First-principles data

r2SCAN+rVV10 run on CsRb5Br6 (#12) finished: hole effective mass along the b axis = 3.5 m_0, effective mass of holes at an angle of 10° to [101] = 3.5 m_0, effective mass of holes at an angle of 10° to [10−1] = 3.9 m_0
DFT-r2SCAN run on K3Ba2PaO6 (#12) finished: average volume per atom = 19.5 Å^3/atom